First-principles data

* cyclo[CH2CH2CH2CH2CH2CH2CH2CH2](ads) → cyclo[CH2CH2CH2CH2CH2CH2CH2CH](ads) + H(ads) over Al/Cu-terminated θ-CuAl2(101): optB88-vdW//rev-vdW-DF2 (remark: not checked against measurements) ΔE_rxn (species adsorbed separately) 0.22 eV
* hydroxyl-covered (0001) face of alpha-Al2O3 bearing 15.3 bridged OH groups per square nanometre, O atom (in C4H10AlO4; bonded to H and O; accepting an H bond from O, donating an H bond to O) of the adsorbed product of the step O-AlMe(OiPr)* + O3 → O-AlMe(OCMe2-OOOH)* (earlier: AlMe2(OiPr) monomer binds at O-H and loses Me as CH4), coverage 0.73 per nm²: r2SCAN ΔSCF on r2SCAN+rVV10 geometries (remark: not checked against measurements; the product may have lower forms) O 1s initial-state shift vs O bound to O in gaseous O3 -2.63 eV
* splitting of surface-bound CH3OH into surface-bound CH3O and H on the ruthenium (0001) surface already carrying 1.3 cyclopentadienyl ligands per square nanometer, 1.59 nm² cell: harmonic transition-state theory on rev-vdW-DF2 (remark: this method missed its lab check on clean surfaces' barriers; any barrier to entering the layer is left out) base-10 logarithm of the reaction probability per incident gas molecule at 300 °C, if not blocked by the layer -1.4
* In2O3 with an amorphous structure, one H2 molecule, at one cell's bottleneck, in a ring of 3 In and 3 O atoms, centred 1.84 Å from the nearest atom of the undisturbed glass, closest contact H to O 1.87 Å: r2SCAN+rVV10 (remark: a learned potential made the glass; for the intact gas, which may also react with the glass; a lower path may be missing) length of the jump through the saddle point 3.0 Å, max. net displacement of a matrix atom in the diffusion jump 0.3 Å, hopping barrier for that one jump from its shallower minimum, using coarser settings 0.66 eV, hopping barrier for that one jump from its deeper minimum, using coarser settings 1.14 eV
* reaction Sc(Me-amd)Cp2(g) + SiH3CH3(g) → ScSi(s) + 5/2 CpH(g) + 3/2 HCN(g) + 9/4 H2(g) + 1/4 N2(g) + CH4(g), Me-amd: N,N'-dimethylacetamidinate: rev-vdW-DF2 (remark: this method missed its lab check, putting depositions too far uphill) reaction energy from total electronic energies 5.61 eV, ΔG_rxn (200 °C, each gas at 1 bar) 1.55 eV, ΔG_rxn (300 °C, each gas at 1 bar) 0.81 eV, ΔG_rxn (400 °C, each gas at 1 bar) 0.08 eV
* germanium interstitial (Ge_i) in the vicinity of the interface between HfO2/SiO2 and Si0.75Ge0.25(001) coherently strained to silicon, 0.3 Å into the Si0.75Ge0.25 from interface 4, the lower (001) face of Si0.75Ge0.25 against SiO2, bonded to 3 Ge + 2 Si at charge +2, bonded to 1 Ge + 1 H + 1 Si at charge -1: HSE06 (remark: one site in one model; this method missed its lab check) isotropic HFCC (73Ge) of the atom with the largest spin population, charge state +1 16.5 MHz
* Ta3N5 with an amorphous structure, reaction Ta-N + HBr → Ta-Br + H-N of one molecule with one Ta-N bond, at one 2.18 Å bond picked as typical, with the attacked Ta bonded to 6 N, and the leaving N to 3 Ta at angles of 92° and 95° to the bond, in the product: r2SCAN+rVV10 (remark: a learned potential made the glass; other bonds change too; the molecule falls apart with no barrier; the attacked bond doesn't fully break) Ta–N distance (attacked atom to leaving atom) 2.25 Å, distance between the attacked Ta and the Br of the molecule 3.25 Å, interatomic distance between the reacting molecule's Br and the migrating H 2.47 Å, distance between the leaving N and the transferred H 1.02 Å
* interstitial hydrogen in low-density amorphous InGaZnO4 (5.24 g/cm³), 168-atom sample no. 2: r2SCAN + transition-state theory (remark: a learned potential made the glass; the activation energy is too high, to judge by measurements) log10 D (cm²/s) at 100 °C, E_F at the CBM, with trapping in charge state -1 -14.2, log10 D (cm²/s) at 200 °C, E_F at the CBM, with trapping in charge state -1 -11.8, log10 D (cm²/s) at 300 °C, E_F at the CBM, with trapping in charge state -1 -10.3, log10 D (cm²/s) at 400 °C, E_F at the CBM, with trapping in charge state -1 -9.2